optB88-vdW//r2SCAN+rVV10 gives the reaction [C4H9S]* + AlMe2(OiPr) → Me* + [C4H9S]AlMe(OiPr) (AlMe2(OiPr) = isopropoxodimethylaluminium) at a full inhibitor layer of butanethiol (bound by BuSH → C4H9S* + ½ H2; 6.1 per nm²), less one molecule per cell, on bare Cu(111) (1.48 nm² cell) (remark: not checked against measurements; an unconfirmed saddle) an apparent barrier (transition state vs. separated reactants) of 0.04 eV and an energy barrier with respect to the adsorbed state of 0.99 eV.
ωB97X-D3(BJ) predicts that gaseous Ru(CO)4(OH2)⁻ (doublet, in loosely held pieces, anion of: aquatetracarbonylruthenium) has a d_min(Ru–C) of 1.860 Å.
r2SCAN+rVV10 gives SiH2Cl2 on the clean bixbyite In2O3(111) surface (molecular adsorption, coverage 0.56 nm⁻²) (remark: at best metastable, as a reacted form is lower in r2SCAN+rVV10) a shortest H-In bond length between adsorbate and surface of 2.00 Å, a shortest Si-O bond length between adsorbate and surface of 1.78 Å, a largest Δd(Si-Cl) on adsorption of 0.140 Å and a largest Δd(Si-H) on adsorption of 0.136 Å.
DFT (r2SCAN) gives the As_N–As_N complex in alpha-gallium(III) nitride (charge +2, atom: Ga with 2 N at 1.85 Å, 2 As at 2.33 Å and 1 Ga at 2.70 Å, 2.3 Å from the defect) a Ga Bader charge q (ground state) of 1.26 e and a change in Ga Bader charge relative to the perfect crystal of -0.35 e.
rev-vdW-DF2 gives Al(N(CH3)3) adsorbed on Co(0001) a minimum adsorbate–surface Al–Co distance of 2.31 Å, an Al-N bond length of the adsorbed species of 2.03 Å and a C-N bond length of the adsorbed species of 1.49 Å.
r2SCAN+rVV10 gives the etch step NF3(g) → 3 F (each on 1 Ti) + N (on 2 Si and 1 Ti) (NF3 breaking its N-F bond) on bare C54-TiSi2(001) (cell area 1.57 nm²) (remark: not checked against measurements; the surface is metastable, as it has a lower form) a ΔE_ads before reaction (negative if bound) of -0.56 eV.
DFT (r2SCAN) predicts that the (3 1 0) boundary between antiphase domains offset by 1/2[1 -1 1] in CsCl-structure NiAl has a radius of the largest sphere containing no nuclei of 1.71 Å.
RPBE predicts that the intrinsic stacking fault on (1 1 1) with displacement vector 1/6[1 1 -2] in fcc Au (remark: not checked against measurements) has a stacking fault energy of 0.026 J/m².
ωB97M-V/SMD//B3LYP-D4 gives the aqueous cleavage of the Ge-O bond of Ge(GeH3)3-OH (a cluster model of germanium) by HF2⁻ (3 further explicit waters, etchant at 1 mol/L, associative path) (remark: this method missed its lab check) a ΔE_elec of the product complex vs. separated reactants of -58.0 kJ mol⁻¹.
DFT (r2SCAN) predicts that a Si dangling bond bonded to two O atoms and one Si atom near the interface between SiO2 and Si(111) (1.4 Å into the amorphous SiO2 from interface 1, total charge 0, reaction: Si• + NH3 → Si-NH2 + H) (remark: one path at one site in one model; the released atom ends up bonded, not free; an end point may not be fully relaxed; more than one step, with one saddle converged; the path dips below its end; not checked against measurements) has a back-reaction barrier, Eb,rev of 0.94 eV.
hybrid DFT (HSE06) predicts that oxygen vacancy (V_O) in amorphous indium zinc oxide with In:Zn = 1:1 (simulation cell of 162 atoms, sample ID 2) (remark: a learned potential made the glass; not checked against measurements) has a percolation barrier for migration, referenced to the deepest site, charge +2 of 1.32 eV.
DFT (PBEsol) gives interstitial Al in Al3Nb (space group I4/mmm) (D022 structure) (remark: the same calculation in r2SCAN missed its lab check on diffusion in compounds) an Em in the basal plane of 1.09 eV, a basal-plane diffusion activation energy Q, E_f + Em, stoichiometric composition at 300 °C of 4.87 eV, an activation energy for migration along [001] of 1.62 eV and an activation energy for diffusion along c (formation + migration), stoichiometric crystal at 300 °C of 5.40 eV.